Computed values

1. tetragonal HfZrAuAg in P4mm, #99: DFT-r2SCAN lattice parameter a 3.485 angstrom, lattice parameter c 6.459 angstrom
2. orthorhombic Ag3NbSe2Te2 in Cmm2, #35: DFT-r2SCAN lattice parameter a 8.676 angstrom, length of lattice vector b 9.181 angstrom, lattice parameter c 6.302 angstrom